amorphous InGaZnO4, In atom (neighbours O at 2.06, 2.11, 2.12, 2.22 and 2.51 Å; nearest metal Ga at 2.94 Å; 5.33 Å from the defect) at an O vacancy (charge +1; the missing O was bonded to 1 In, 1 Ga and 2 Zn; nearest metals Ga at 1.9 Å, Zn at 2.0 Å, In at 2.5 Å, Zn at 2.6 Å and Zn at 3.3 Å) by r2SCAN meta-GGA (remark: not checked against measurements; a learned potential made the glass; it may ionize in a larger cell; this method's Ga and In couplings were 30 to 70% too small in two measured radicals; the isotropic part lacks core polarization; this form is never the stable one in HSE06) => isotropic ¹¹⁵In hyperfine coupling 161 MHz, principal ¹¹⁵In hyperfine value (smallest in size) 160 MHz, principal ¹¹⁵In hyperfine value (middle in size) 160 MHz, principal ¹¹⁵In hyperfine value (largest in size) 164 MHz